[HSE06] MgMnSe2 (space group P-4m2), at 3 GPa: theoretical E_gap = 2.5 eV